{"compound": "hydrogen-assisted abstraction Ir(CH2CHCH2)(CO)3* + H* → Ir(CO)3* + CH3CHCH2* on Ir(211) precovered with 5.5 H per nm²", "system": "in-plane cell area 1.82 nm²", "method": "RPBE//rev-vdW-DF2", "remark": "an adsorbed state may be short-lived; it may split as it lands; only an estimate, as no saddle converged", "E_a relative to separately adsorbed reactants [eV]": 0.67}